Relaxed structures from a DFT study of interstitial H near the interface of amorphous Al2O3 on bixbyite In2O3(001)

They can include metastable forms and reference structures, such as a clean host or a free molecule. Learned potentials proposed many of the starting structures, and made any amorphous part.

A periodic cell (Al44HIn48O138, charge +1), relaxed in r2SCAN:
231
Lattice="10.1571 0 0 0 10.1571 0 0 0 26.5713" pbc="T T T"
O 6.613 4.093 0.066
O 3.855 9.508 0.098
O 1.526 1.076 0.217
In 0.08 4.871 0.97
In 2.524 7.667 0.96
In 7.873 2.683 1.116
In 7.574 7.728 1.138
In 0.158 9.804 1.112
In 5.29 0.622 1.18
In 2.706 2.772 1.198
In 5.286 5.412 1.168
O 9.261 1.225 2.108
O 1.161 6.348 2.068
O 6.242 9.105 2.07
O 4.173 4.01 2.2
O 3.953 6.779 2.247
O 8.747 4.129 2.446
O 1.716 9.085 2.386
O 3.667 1.271 2.476
O 6.73 6.313 2.488
O 9.04 8.629 2.473
O 6.479 1.756 2.59
O 1.348 3.633 2.574
In 7.78 0.124 3.324
In 2.635 5.207 3.317
In 0.452 7.711 3.644
In 5.488 7.745 3.636
In 4.897 2.658 3.75
In 9.964 2.672 3.662
In 2.65 0.127 3.967
In 7.762 5.207 4.026
O 3.975 8.695 4.727
O 1.342 1.698 4.784
O 6.422 3.665 4.808
O 1.702 6.34 4.842
O 9.076 6.784 4.783
O 6.756 9.17 4.816
O 8.722 1.263 4.857
O 3.635 4.115 4.882
O 4.075 1.311 5.237
O 9.191 4.02 5.228
O 6.293 6.426 5.204
O 1.225 9.098 5.172
In 0.134 0.486 6.205
In 2.669 2.686 6.221
In 7.761 2.689 6.224
In 5.208 4.89 6.234
In 0.127 5.566 6.223
In 2.649 7.767 6.206
In 7.73 7.764 6.198
In 5.208 9.953 6.198
O 6.315 1.353 7.161
O 1.253 4.036 7.191
O 4.078 6.431 7.179
O 9.162 9.108 7.153
O 6.788 4.121 7.547
O 8.71 6.352 7.54
O 3.621 9.2 7.522
O 1.7 1.266 7.558
O 9.104 1.722 7.627
O 1.315 6.807 7.622
O 6.391 8.739 7.601
O 4.012 3.651 7.651
In 7.737 0.159 8.395
In 2.67 5.236 8.431
In 4.848 7.788 8.747
In 0.483 2.696 8.761
In 5.561 2.702 8.776
In 9.935 7.783 8.755
In 2.666 0.164 9.099
In 7.756 5.246 9.094
O 6.407 6.832 9.833
O 6.785 1.285 9.929
O 4.001 1.737 9.923
O 9.107 3.667 9.867
O 1.319 8.755 9.877
O 8.712 9.213 9.925
O 1.7 4.126 9.977
O 3.623 6.383 9.956
O 1.242 1.363 10.343
O 6.357 4.069 10.302
O 9.185 6.435 10.323
O 4.08 9.155 10.303
In 5.185 0.537 11.322
In 2.667 2.686 11.347
In 7.785 2.719 11.281
In 0.134 4.886 11.308
In 5.246 5.619 11.287
In 2.672 7.827 11.3
In 7.718 7.796 11.283
In 0.108 9.999 11.302
O 4.125 4.05 12.169
O 6.275 9.143 12.231
O 1.229 6.439 12.342
O 9.181 1.381 12.38
O 6.415 1.825 12.618
O 6.8 6.373 12.617
O 9.089 8.769 12.643
O 8.758 4.128 12.659
O 4.023 6.892 12.687
O 1.675 9.204 12.66
O 3.612 1.325 12.848
O 1.359 3.658 12.765
In 7.671 0.145 13.427
In 2.728 5.285 13.394
In 4.928 2.773 13.835
In 0.401 7.753 13.809
In 9.991 2.746 13.943
In 5.503 7.766 13.94
In 7.888 5.331 14.172
In 2.539 0.094 14.282
O 3.878 4.316 14.829
O 8.935 6.996 14.909
O 6.975 8.978 14.88
O 4.146 9.094 15.009
O 1.071 1.447 15.13
O 6.732 3.603 15.066
O 8.685 1.14 15.2
O 5.801 1.291 15.176
O 2.118 6.311 15.249
O 6.122 6.181 15.28
O 9.369 4.178 15.392
O 1.1 8.936 15.448
Al 7.263 2.034 15.774
Al 7.991 8.092 15.947
Al 4.764 0.215 16.069
Al 10.136 0.204 16.125
Al 6.017 4.742 16.247
O 3.348 1.228 16.343
Al 3.096 4.978 16.295
O 1.647 3.92 16.472
Al 1.713 7.358 16.663
Al 1.903 2.132 16.788
Al 0.089 4.798 16.781
O 9.119 9.08 16.937
O 4.643 4.105 17.165
O 0.182 6.53 17.265
O 7.475 4.881 17.385
O 7.04 7.628 17.359
O 7.335 2.11 17.536
O 5.651 9.988 17.511
O 0.604 1.118 17.584
O 3.038 6.244 17.596
O 1.445 8.57 18
Al 9.846 8.133 18.346
Al 8.035 3.496 18.432
O 9.809 3.987 18.419
Al 7.454 6.308 18.398
Al 5.875 8.447 18.463
O 2.412 2.829 18.565
Al 4.145 3.222 18.6
Al 6.543 0.876 18.686
O 4.201 8.202 18.943
Al 0.747 0.723 19.327
Al 3.821 6.393 19.275
O 5.932 6.481 19.254
Al 2.598 8.755 19.296
O 5.012 1.818 19.36
O 8.766 6.961 19.436
Al 1.108 3.6 19.53
O 6.832 9.431 19.566
O 6.916 3.93 19.71
O 4.194 4.566 19.73
O 9.748 9.516 19.655
O 2.459 0.281 19.773
O 7.723 1.466 19.989
O 2.214 7.233 20.106
O 0.297 2.194 20.283
Al 5.894 5.251 20.604
Al 3.988 0.998 20.742
Al 8.213 9.878 20.657
O 1.833 4.693 20.767
Al 6.554 2.565 20.908
Al 8.49 6.813 21.236
O 4.367 6.266 21.264
Al 1.539 6.344 21.438
O 3.153 2.408 21.545
Al 3.632 4.212 21.564
O 5.621 1.194 21.701
Al 9.38 2.269 21.739
O 7.236 5.719 21.71
O 3.817 9.417 21.704
O 5.464 3.905 21.797
O 7.851 8.393 21.794
O 9.991 6.132 21.943
O 9.085 0.542 22.076
O 7.852 3.023 22.069
Al 4.033 7.69 22.204
O 1.467 0.75 22.631
O 0.298 3.296 22.798
O 2.367 7.317 22.752
Al 1.986 2.617 22.953
Al 6.932 4.249 23.052
Al 2.933 10.056 23.085
O 2.853 4.291 23.273
Al 5.752 1.167 23.448
Al 9.971 4.962 23.38
Al 6.947 8.299 23.352
Al 0.023 10.148 23.358
O 5.212 7.753 23.55
O 0.057 8.475 23.901
O 4.136 0.814 24.006
O 6.904 10.005 24.001
O 6.163 2.723 24.137
O 8.429 4.698 24.116
O 6.089 5.343 24.188
O 7.911 7.339 24.441
O 0.917 5.846 24.469
Al 1.7 7.705 24.467
O 2.388 9.391 24.584
O 1.976 2.16 24.68
O 9.544 0.94 24.79
Al 4.904 6.421 24.907
Al 2.52 4.984 25.01
Al 7.493 5.727 25.285
O 3.148 6.832 25.32
Al 7.948 0.328 25.373
Al 9.41 7.74 25.385
Al 3.017 0.785 25.517
Al 5.352 3.323 25.571
Al 0.499 2.108 25.654
O 4.237 4.72 25.684
H 4.31 8.986 25.991
O 6.031 6.822 26.293
O 0.872 8.018 26.261
O 8.602 9.113 26.322
O 4.237 2.035 26.366
O 6.949 1.179 26.486
O 9.534 3.144 26.47
O 1.804 4.225 26.466
O 8.8 6.303 26.524

A periodic cell (Al44HIn48O138, net moment 1 μB), relaxed in r2SCAN:
231
Lattice="10.1571 0 0 0 10.1571 0 0 0 26.5713" pbc="T T T"
O 6.481 4.026 0.127
O 1.965 4.527 0.258
O 3.828 9.482 0.377
In 2.647 7.739 0.953
In 7.883 2.707 1.117
In 0.083 4.968 1.067
In 7.581 7.772 1.121
In 0.206 9.838 1.06
In 5.304 0.584 1.233
In 2.703 2.793 1.229
In 5.346 5.429 1.259
O 9.316 1.249 2.092
O 1.189 6.439 2.138
O 6.299 9.107 2.141
O 4.196 4.033 2.229
O 3.999 6.79 2.331
O 1.709 9.168 2.407
O 3.664 1.339 2.536
O 8.741 4.147 2.476
O 6.789 6.35 2.517
O 9.063 8.663 2.457
O 6.506 1.747 2.621
O 1.367 3.638 2.672
In 7.824 0.126 3.324
In 2.651 5.245 3.318
In 0.468 7.768 3.648
In 9.975 2.68 3.68
In 5.513 7.764 3.668
In 4.914 2.677 3.761
In 2.66 0.156 3.982
In 7.786 5.232 4.054
O 1.346 1.706 4.827
O 6.439 3.684 4.822
O 9.099 6.816 4.8
O 3.996 8.726 4.753
O 8.739 1.275 4.865
O 3.652 4.14 4.905
O 1.722 6.36 4.876
O 6.786 9.195 4.855
O 6.312 6.441 5.233
O 1.244 9.114 5.204
O 4.092 1.335 5.273
O 9.202 4.036 5.254
In 0.149 0.498 6.221
In 2.68 2.706 6.224
In 7.772 2.699 6.228
In 5.215 4.902 6.24
In 0.151 5.589 6.221
In 2.664 7.78 6.214
In 7.748 7.782 6.211
In 5.222 9.968 6.207
O 6.332 1.365 7.178
O 1.261 4.05 7.202
O 4.092 6.442 7.194
O 9.179 9.121 7.174
O 3.634 9.209 7.541
O 1.712 1.282 7.58
O 9.11 1.73 7.638
O 6.793 4.127 7.555
O 8.724 6.362 7.55
O 1.331 6.82 7.646
O 6.403 8.753 7.624
O 4.019 3.665 7.671
In 7.748 0.168 8.402
In 2.676 5.245 8.433
In 0.494 2.704 8.763
In 5.565 2.705 8.776
In 4.856 7.796 8.752
In 9.943 7.787 8.761
In 2.671 0.167 9.105
In 7.763 5.249 9.091
O 6.41 6.828 9.833
O 6.785 1.282 9.941
O 4.008 1.735 9.926
O 9.109 3.665 9.864
O 1.322 8.76 9.887
O 8.715 9.216 9.934
O 1.708 4.129 9.981
O 3.627 6.385 9.962
O 6.362 4.066 10.302
O 9.187 6.437 10.329
O 4.082 9.153 10.316
O 1.244 1.365 10.355
In 5.186 0.535 11.328
In 2.672 2.682 11.346
In 7.778 2.713 11.279
In 0.131 4.88 11.3
In 5.242 5.609 11.279
In 2.674 7.823 11.3
In 7.719 7.796 11.279
In 0.112 9.998 11.307
O 4.132 4.036 12.165
O 6.275 9.136 12.232
O 1.226 6.431 12.335
O 9.17 1.372 12.375
O 6.414 1.817 12.636
O 8.744 4.121 12.637
O 6.795 6.369 12.604
O 9.088 8.769 12.643
O 1.348 3.649 12.749
O 4.021 6.877 12.681
O 1.674 9.191 12.663
O 3.616 1.304 12.842
In 7.665 0.133 13.433
In 2.725 5.272 13.375
In 0.393 7.739 13.8
In 4.915 2.739 13.858
In 9.982 2.73 13.919
In 5.508 7.748 13.93
In 7.864 5.314 14.149
In 2.559 0.064 14.284
O 3.808 4.248 14.808
O 8.911 6.987 14.873
O 6.972 8.963 14.888
O 4.152 9.037 15.003
O 1.059 1.414 15.079
O 6.711 3.572 15.084
O 8.676 1.128 15.201
O 5.796 1.238 15.202
O 2.127 6.292 15.237
O 9.334 4.17 15.334
O 6.096 6.148 15.252
O 1.101 8.905 15.445
Al 7.245 2.001 15.784
Al 7.996 8.078 15.952
Al 4.775 0.132 16.09
Al 10.132 0.178 16.093
O 3.34 1.163 16.265
Al 6.027 4.742 16.257
Al 3.051 4.934 16.277
O 1.596 3.873 16.414
Al 1.913 2.093 16.723
Al 0.052 4.78 16.719
Al 1.674 7.316 16.657
O 9.133 9.066 16.927
O 4.628 4.093 17.115
O 0.115 6.512 17.197
O 7.464 4.874 17.389
O 7.062 7.6 17.359
O 0.627 1.082 17.53
O 7.301 2.058 17.551
O 2.857 6.13 17.629
O 5.576 9.89 17.582
O 1.466 8.51 18.02
O 9.764 3.939 18.315
Al 8.001 3.469 18.409
Al 7.591 6.317 18.401
Al 9.868 8.132 18.359
O 2.45 2.777 18.465
Al 4.17 3.199 18.553
Al 5.855 8.293 18.576
Al 6.514 0.808 18.711
O 4.143 7.999 18.981
Al 0.757 0.704 19.268
O 5.013 1.812 19.371
Al 1.095 3.588 19.351
Al 3.37 6.226 19.387
O 6.206 6.589 19.396
O 8.903 6.948 19.448
Al 2.598 8.717 19.352
O 6.819 9.402 19.599
O 9.744 9.531 19.608
O 6.932 3.907 19.715
O 4.286 4.564 19.651
O 2.458 0.27 19.761
O 7.72 1.443 20.032
O 0.303 2.191 20.165
O 1.881 4.869 20.265
O 2.106 7.319 20.293
Al 5.944 5.311 20.592
Al 8.239 9.83 20.656
Al 3.935 1.015 20.765
Al 6.493 2.564 20.907
O 4.291 6.264 21.21
Al 8.57 6.78 21.251
Al 3.689 4.244 21.415
O 3.103 2.478 21.506
Al 9.268 2.267 21.557
Al 1.664 6.166 21.634
O 5.539 1.224 21.724
O 7.312 5.674 21.73
O 5.449 3.943 21.782
O 7.904 8.368 21.794
O 3.743 9.497 21.766
O 9.178 0.537 22.009
O 10.055 6.116 21.999
O 7.762 2.947 22.099
Al 3.995 7.722 22.188
O 0.154 3.388 22.502
O 2.506 4.677 22.702
Al 1.835 2.857 22.813
O 1.497 0.973 22.941
O 2.404 7.355 22.857
Al 6.94 4.237 23.077
Al 2.941 10.154 23.195
Al 6.949 8.301 23.337
Al 0.007 0.081 23.395
Al 9.959 4.954 23.398
Al 5.738 1.193 23.467
O 5.226 7.743 23.481
O 0.116 8.576 23.949
O 6.926 10.039 23.949
O 4.115 0.927 24.115
O 6.169 2.735 24.157
O 8.435 4.672 24.165
O 6.127 5.394 24.16
O 7.95 7.381 24.435
Al 1.761 7.708 24.535
O 1.668 3.147 24.596
O 0.858 5.874 24.556
O 2.507 9.354 24.654
O 9.497 1.061 24.775
Al 4.833 6.355 24.883
Al 2.334 4.867 25.136
O 4.115 4.584 25.299
Al 7.493 5.797 25.256
Al 7.924 0.36 25.368
O 3.141 6.815 25.442
Al 9.451 7.778 25.389
Al 0.471 2.255 25.566
Al 5.279 3.272 25.572
Al 3.226 0.486 25.741
H 5.508 9.129 26.016
O 6.023 6.717 26.286
O 0.88 8.073 26.317
O 8.62 9.159 26.302
O 4.228 2.006 26.427
O 1.596 1.177 26.522
O 6.966 1.207 26.512
O 8.791 6.348 26.538
O 9.599 3.235 26.552

A periodic cell (Al44HIn48O138, net moment 1 μB), relaxed in r2SCAN:
231
Lattice="10.1571 0 0 0 10.1571 0 0 0 26.5713" pbc="T T T"
O 6.611 4.108 0.047
O 3.859 9.501 0.076
O 1.545 1.091 0.208
In 0.07 4.851 0.964
In 2.522 7.677 0.957
In 7.857 2.685 1.126
In 7.581 7.73 1.139
In 0.159 9.826 1.099
In 5.298 0.611 1.173
In 2.722 2.746 1.204
In 5.293 5.416 1.179
O 1.167 6.331 2.032
O 9.262 1.231 2.106
O 6.245 9.101 2.063
O 4.173 3.999 2.185
O 3.952 6.777 2.241
O 8.743 4.129 2.449
O 1.711 9.087 2.372
O 3.679 1.256 2.472
O 1.347 3.636 2.536
O 6.737 6.313 2.484
O 9.046 8.633 2.459
O 6.48 1.754 2.584
In 7.786 0.121 3.328
In 2.639 5.205 3.313
In 0.449 7.708 3.633
In 5.485 7.744 3.639
In 9.968 2.675 3.659
In 4.901 2.653 3.753
In 2.65 0.123 3.966
In 7.764 5.208 4.03
O 3.972 8.696 4.728
O 1.346 1.703 4.775
O 6.424 3.663 4.809
O 1.697 6.339 4.829
O 9.076 6.787 4.78
O 6.755 9.171 4.816
O 8.725 1.262 4.858
O 3.636 4.113 4.876
O 4.074 1.312 5.238
O 9.196 4.017 5.227
O 6.295 6.426 5.205
O 1.221 9.096 5.165
In 0.135 0.484 6.202
In 2.669 2.686 6.22
In 7.763 2.688 6.225
In 5.207 4.892 6.232
In 0.128 5.566 6.221
In 2.647 7.767 6.203
In 7.732 7.765 6.197
In 5.208 9.954 6.199
O 6.314 1.353 7.17
O 1.253 4.036 7.196
O 4.078 6.431 7.183
O 9.165 9.107 7.161
O 8.713 6.351 7.544
O 3.621 9.199 7.527
O 1.698 1.265 7.559
O 9.102 1.721 7.633
O 6.787 4.121 7.551
O 1.319 6.807 7.625
O 6.393 8.739 7.606
O 4.011 3.652 7.655
In 7.738 0.159 8.395
In 2.67 5.236 8.431
In 4.849 7.787 8.744
In 0.483 2.696 8.759
In 5.561 2.702 8.774
In 9.937 7.782 8.753
In 2.667 0.163 9.097
In 7.757 5.245 9.092
O 6.406 6.83 9.839
O 6.786 1.282 9.939
O 4.003 1.737 9.932
O 9.109 3.666 9.876
O 1.318 8.754 9.886
O 8.711 9.214 9.934
O 1.702 4.126 9.987
O 3.624 6.379 9.966
O 1.242 1.364 10.349
O 6.359 4.066 10.311
O 9.185 6.436 10.331
O 4.08 9.153 10.311
In 5.189 0.534 11.319
In 2.667 2.686 11.347
In 7.787 2.716 11.281
In 0.136 4.886 11.307
In 5.247 5.617 11.285
In 2.673 7.824 11.299
In 7.718 7.795 11.28
In 0.107 9.999 11.299
O 4.128 4.048 12.179
O 6.273 9.14 12.242
O 9.185 1.38 12.392
O 1.229 6.436 12.353
O 6.42 1.821 12.629
O 6.8 6.374 12.626
O 8.762 4.125 12.667
O 4.022 6.893 12.697
O 9.086 8.769 12.651
O 1.671 9.201 12.668
O 1.366 3.656 12.779
O 3.612 1.324 12.861
In 7.674 0.142 13.426
In 2.732 5.284 13.396
In 4.93 2.773 13.832
In 0.397 7.753 13.806
In 9.994 2.744 13.944
In 5.505 7.768 13.938
In 7.89 5.33 14.171
In 2.539 0.09 14.279
O 3.893 4.325 14.838
O 8.937 6.993 14.919
O 6.974 8.981 14.889
O 4.144 9.094 15.022
O 1.074 1.442 15.141
O 6.736 3.602 15.07
O 8.687 1.135 15.211
O 5.797 1.295 15.189
O 6.127 6.186 15.289
O 2.116 6.303 15.258
O 9.369 4.172 15.4
O 1.1 8.929 15.457
Al 7.264 2.032 15.775
Al 7.988 8.09 15.95
Al 4.761 0.216 16.077
Al 10.135 0.2 16.13
Al 6.01 4.74 16.241
Al 3.096 4.978 16.299
O 3.351 1.229 16.369
O 1.65 3.916 16.478
Al 1.71 7.36 16.662
Al 1.901 2.127 16.795
Al 0.093 4.797 16.782
O 9.118 9.075 16.944
O 4.644 4.101 17.172
O 0.183 6.527 17.273
O 7.471 4.879 17.386
O 7.039 7.628 17.364
O 7.34 2.106 17.54
O 5.653 9.984 17.517
O 0.6 1.114 17.592
O 3.039 6.242 17.6
O 1.444 8.567 18.005
Al 8.034 3.497 18.428
O 9.807 3.985 18.42
Al 7.452 6.305 18.398
Al 9.845 8.128 18.351
Al 5.874 8.445 18.467
O 2.409 2.825 18.57
Al 4.142 3.212 18.6
Al 6.55 0.871 18.689
O 4.201 8.198 18.946
Al 0.748 0.717 19.334
Al 3.82 6.388 19.277
O 5.93 6.475 19.254
Al 2.597 8.749 19.3
O 5.016 1.812 19.36
O 8.762 6.957 19.438
Al 1.103 3.594 19.53
O 6.835 9.426 19.57
O 6.916 3.923 19.709
O 4.192 4.56 19.728
O 9.748 9.51 19.662
O 2.462 0.277 19.767
O 7.726 1.459 19.995
O 2.21 7.224 20.102
O 0.293 2.189 20.285
Al 5.892 5.244 20.602
Al 3.994 0.985 20.739
Al 8.215 9.872 20.669
O 1.829 4.688 20.762
Al 6.553 2.558 20.909
Al 8.482 6.81 21.24
O 4.365 6.26 21.261
Al 1.534 6.338 21.437
O 3.158 2.4 21.527
Al 3.631 4.203 21.557
O 5.624 1.186 21.701
Al 9.374 2.26 21.744
O 7.231 5.713 21.707
O 3.817 9.405 21.69
O 5.461 3.897 21.791
O 7.843 8.388 21.795
O 9.984 6.123 21.935
O 9.086 0.537 22.087
O 7.848 3.019 22.069
Al 4.033 7.682 22.206
O 1.471 0.73 22.586
O 2.362 7.311 22.742
O 0.297 3.288 22.794
Al 1.984 2.596 22.927
Al 6.92 4.24 23.056
Al 2.932 10.046 23.076
O 2.85 4.275 23.254
Al 0.04 0.004 23.38
Al 9.957 4.954 23.375
Al 6.948 8.304 23.363
Al 5.763 1.156 23.451
O 5.211 7.753 23.549
O 0.044 8.475 23.89
O 4.157 0.769 23.999
O 6.93 10.013 24
O 6.151 2.723 24.128
O 8.414 4.694 24.109
O 6.069 5.333 24.185
O 7.904 7.326 24.437
O 0.914 5.83 24.451
Al 1.687 7.696 24.463
O 2.004 2.099 24.628
O 2.374 9.381 24.566
O 9.582 0.977 24.799
Al 4.89 6.412 24.91
Al 2.508 4.955 24.984
Al 7.476 5.715 25.294
O 3.134 6.807 25.294
Al 7.982 0.359 25.37
Al 9.4 7.742 25.381
Al 3.022 0.769 25.506
Al 5.344 3.32 25.57
Al 0.563 2.211 25.672
O 4.207 4.704 25.691
H 4.327 8.978 25.978
O 0.872 8.001 26.236
O 1.716 4.05 26.336
O 6.018 6.819 26.284
O 8.608 9.124 26.307
O 4.245 2.023 26.352
O 6.949 1.188 26.471
O 9.482 3.148 26.463
O 8.793 6.303 26.516

A periodic cell (Al44HIn48O138, net moment 1 μB), relaxed in r2SCAN:
231
Lattice="10.1571 0 0 0 10.1571 0 0 0 26.5713" pbc="T T T"
O 6.567 4.074 0.1
O 1.929 4.469 0.144
O 3.869 9.498 0.207
In 2.641 7.741 0.93
In 0.1 4.944 1.051
In 0.197 9.82 1.103
In 7.869 2.695 1.15
In 5.338 5.438 1.238
In 7.603 7.728 1.164
In 5.273 0.544 1.262
In 2.71 2.854 1.258
O 9.304 1.242 2.09
O 1.2 6.434 2.11
O 6.299 9.084 2.12
O 4.215 4.042 2.234
O 4.001 6.804 2.294
O 1.736 9.149 2.377
O 3.645 1.337 2.506
O 8.751 4.145 2.471
O 6.782 6.325 2.52
O 9.074 8.649 2.463
O 6.491 1.733 2.616
O 1.36 3.675 2.658
In 7.821 0.123 3.344
In 2.667 5.269 3.337
In 9.98 2.69 3.692
In 0.482 7.749 3.657
In 5.509 7.753 3.68
In 4.92 2.679 3.775
In 2.66 0.157 3.986
In 7.794 5.226 4.066
O 3.993 8.728 4.748
O 1.355 1.716 4.816
O 6.448 3.681 4.826
O 9.103 6.813 4.8
O 6.783 9.19 4.848
O 8.745 1.278 4.866
O 3.659 4.145 4.904
O 1.726 6.367 4.88
O 6.319 6.441 5.234
O 1.244 9.12 5.188
O 4.095 1.337 5.259
O 9.213 4.037 5.259
In 0.155 0.502 6.225
In 2.686 2.712 6.231
In 7.779 2.704 6.24
In 5.223 4.909 6.25
In 0.155 5.59 6.236
In 2.669 7.792 6.225
In 7.756 7.784 6.217
In 5.227 9.975 6.212
O 6.333 1.372 7.183
O 1.271 4.056 7.214
O 4.1 6.452 7.201
O 9.188 9.126 7.179
O 3.643 9.221 7.544
O 1.718 1.288 7.579
O 9.118 1.736 7.646
O 6.802 4.136 7.565
O 8.735 6.368 7.559
O 6.413 8.759 7.624
O 4.026 3.671 7.676
O 1.342 6.827 7.653
In 7.756 0.174 8.404
In 2.688 5.254 8.443
In 0.501 2.713 8.767
In 5.575 2.716 8.781
In 4.869 7.804 8.754
In 9.954 7.797 8.766
In 2.683 0.181 9.107
In 7.775 5.259 9.098
O 6.423 6.84 9.844
O 6.801 1.295 9.947
O 4.019 1.752 9.943
O 9.126 3.682 9.88
O 1.333 8.773 9.895
O 8.725 9.228 9.945
O 1.721 4.142 10.001
O 3.642 6.391 9.977
O 6.374 4.077 10.32
O 9.201 6.451 10.343
O 4.094 9.165 10.321
O 1.256 1.381 10.363
In 5.205 0.545 11.317
In 7.801 2.728 11.279
In 0.153 4.9 11.309
In 5.26 5.627 11.285
In 2.686 7.835 11.298
In 7.732 7.806 11.28
In 0.121 10.012 11.3
In 2.681 2.699 11.353
O 4.144 4.057 12.192
O 6.284 9.148 12.238
O 9.197 1.391 12.39
O 1.246 6.445 12.354
O 6.436 1.829 12.63
O 6.812 6.382 12.622
O 8.779 4.134 12.662
O 4.032 6.903 12.699
O 9.095 8.783 12.656
O 1.681 9.207 12.667
O 1.39 3.671 12.795
O 3.628 1.334 12.866
In 7.683 0.153 13.419
In 2.753 5.297 13.4
In 4.944 2.78 13.827
In 0.403 7.757 13.795
In 10.005 2.75 13.929
In 5.517 7.779 13.924
In 7.899 5.333 14.163
In 2.555 0.091 14.269
O 3.961 4.38 14.854
O 8.944 6.994 14.91
O 6.974 8.998 14.882
O 4.151 9.088 15.02
O 1.079 1.437 15.115
O 6.742 3.603 15.061
O 8.691 1.139 15.209
O 5.804 1.303 15.191
O 6.154 6.211 15.281
O 2.113 6.294 15.258
O 9.37 4.17 15.387
O 1.113 8.921 15.45
Al 7.272 2.035 15.777
Al 7.979 8.085 15.929
Al 4.771 0.215 16.064
Al 10.132 0.189 16.098
Al 5.967 4.746 16.193
O 3.356 1.226 16.342
Al 3.098 4.989 16.302
O 1.659 3.914 16.463
Al 1.71 7.37 16.646
Al 1.903 2.116 16.762
Al 0.098 4.799 16.755
O 9.119 9.064 16.917
O 4.639 4.094 17.172
O 0.186 6.524 17.261
O 7.437 4.886 17.358
O 7.032 7.649 17.354
O 0.6 1.099 17.549
O 5.643 9.998 17.52
O 7.345 2.092 17.551
O 3.049 6.26 17.596
O 1.428 8.567 17.997
Al 9.83 8.103 18.323
Al 8.006 3.525 18.391
O 9.783 3.976 18.374
Al 7.429 6.31 18.367
O 2.409 2.785 18.538
Al 5.857 8.449 18.453
Al 4.133 3.199 18.583
Al 6.548 0.868 18.697
O 4.189 8.222 18.954
O 5.909 6.462 19.213
Al 0.72 0.676 19.272
Al 3.829 6.4 19.281
Al 2.571 8.728 19.295
O 5.008 1.81 19.387
O 8.742 6.943 19.418
Al 1.072 3.557 19.462
O 6.816 9.418 19.567
O 9.719 9.484 19.626
O 6.9 3.898 19.7
O 4.181 4.546 19.713
O 2.418 0.25 19.781
O 7.704 1.434 20.054
O 2.199 7.224 20.116
O 0.258 2.142 20.199
O 1.794 4.673 20.635
Al 5.883 5.248 20.59
Al 3.935 0.969 20.734
Al 8.205 9.83 20.654
Al 6.473 2.547 20.911
O 4.386 6.321 21.19
Al 8.48 6.799 21.225
Al 1.541 6.272 21.425
O 3.069 2.353 21.527
Al 3.602 4.161 21.478
Al 9.258 2.248 21.595
O 5.53 1.186 21.742
O 7.239 5.687 21.678
O 5.418 3.898 21.775
O 7.832 8.378 21.796
O 3.736 9.445 21.753
O 9.984 6.139 21.936
O 9.13 0.515 22.029
O 7.756 2.966 22.09
Al 3.986 7.68 22.201
O 0.183 3.332 22.566
O 2.348 7.233 22.747
Al 1.864 2.744 22.886
O 1.465 0.848 22.997
Al 6.897 4.231 23.069
O 2.785 4.383 23.052
Al 2.956 10.148 23.142
Al 9.926 4.93 23.335
Al 10.1 0.021 23.4
Al 6.9 8.3 23.357
Al 5.708 1.188 23.486
O 5.174 7.765 23.527
O 0.131 8.517 23.929
O 6.862 10.021 24
O 4.064 0.909 24.135
O 8.407 4.69 24.116
O 6.104 5.399 24.141
O 6.14 2.735 24.154
O 7.934 7.386 24.423
O 0.916 5.736 24.452
Al 1.67 7.477 24.467
O 2.632 9.156 24.566
O 1.697 2.909 24.664
O 9.451 1.006 24.777
Al 4.835 6.333 24.923
Al 2.396 4.632 24.98
H 3.43 8.732 24.955
Al 7.479 5.783 25.263
Al 7.882 0.352 25.401
O 3.177 6.875 25.382
Al 9.409 7.796 25.411
O 4.173 4.613 25.47
Al 0.422 2.173 25.613
Al 5.34 3.288 25.617
Al 3.231 0.664 25.799
O 0.884 7.998 26.239
O 6.04 6.744 26.276
O 8.597 9.157 26.321
O 4.229 2.065 26.442
O 1.566 1.082 26.523
O 6.892 1.21 26.503
O 9.56 3.198 26.541
O 8.799 6.339 26.51
